| compound | case | functional | WBI between La and the ligand's donor O | Wiberg bond order from La to the ligand's OH | lowest La–H2O bond order (Wiberg) | La–H₂O Wiberg bond order (highest value) |
|---|---|---|---|---|---|---|
| [La(HO₂)₃(H₂O)₃] (solvent: water) | roughly tricapped trigonal prismatic, singlet, ligand bound by 3 O and 3 OH, protonated at coordinated O ×3; ligand, in any protonation state: peroxide | ωB97M-V/SMD//B3LYP-D4 with no outer waters | 0.41 | 0.20 | 0.21 | 0.22 |